At the SevenNet-l3i5 (machine-learned potential) level, CsIBr6 [R-3m] shows a cell volume per atom of 43.7 Å³ per atom. At the PBEsol level, Cs2PoBrCl5 [I4mm] shows a cell volume per atom of 33.2 Å³ per atom. At the PBEsol level, Ti2N2O [I4/mmm] (remark: doubtful) shows a CBM effective mass of 0.23 mₑ. According to r2SCAN+SOC, WTaCu2 [P-6m2] (on the lattice of TiTaCu2) has a DOS near E_F (about ±0.2 eV) of 0.678 states/eV per atom and a ⟨v_F⟩ of 4.249 10⁵ m/s.